Simulation summary

[DFT-PBE] Al7P3As4 [#5], +2% biaxial strain in the (001) plane, other dimensions held: avg. NN distance rNN = 2.444 angstrom, smallest first-neighbour distance of arsenic = 2.496 angstrom, distance from As to its farthest first-shell neighbor = 2.519 angstrom
[DFT-r2SCAN] HgZnSe2 [P63mc], on the lattice of HgZnS2: avg. NN distance rNN = 2.394 angstrom, average nearest-neighbor distance at the 4-coordinate Se site = 2.456 angstrom
[DFT-PBEsol] ZnMnTe2 [#47], on the lattice of CdMnTe2: avg. NN distance rNN = 2.914 angstrom, average nearest-neighbor distance at the 6-coordinate Zn site = 2.922 angstrom
[DFT-PBEsol] Tl2BiSbSe4 [#12], +2% biaxial strain in the (010) plane, other dimensions held: avg. NN distance rNN = 2.996 angstrom, smallest first-neighbour distance of selenium = 2.905 angstrom, distance from Se to its farthest first-shell neighbor = 3.280 angstrom
[DFT-r2SCAN] ordered Sn0.125Si0.875 [#156], +3.6% uniaxial strain along [0001], other dimensions held: avg. NN distance rNN = 2.421 angstrom, smallest first-neighbour distance of silicon = 2.404 angstrom, distance from Si to its farthest first-shell neighbor = 2.678 angstrom
[DFT-PBE] niobium diselenide, 2D form, +1.5% biaxial strain in its plane: avg. NN distance rNN = 2.628 angstrom, vertical distance between the top and bottom atoms = 3.323 angstrom, smallest first-neighbour distance of niobium = 2.628 angstrom, distance from Nb to its farthest first-shell neighbor = 2.628 angstrom
[PBE+D3(BJ)] WMo2ReSe8 [#25], +2% biaxial strain in the (010) plane, other dimensions held: avg. NN distance rNN = 2.528 angstrom, smallest first-neighbour distance of tungsten = 2.540 angstrom, distance from W to its farthest first-shell neighbor = 2.542 angstrom
[DFT-PBE] rhombohedral barium titanate, +4.5% shear strain between [0001] and [11-20]: avg. NN distance rNN = 2.054 angstrom, smallest first-neighbour distance of titanium = 1.840 angstrom, distance from Ti to its farthest first-shell neighbor = 1.946 angstrom